DFT results

formula, space group, system, functional, result
CrZn3N4, "Pmn21, no. 31", "(110) surface plane, nonmagnetic calculation", r2SCAN, surface energy 1.1 J/m2
ordered CaGe0.5Si0.5N2, "I-4, no. 82", -, HSE06, volume 13 Å³/atom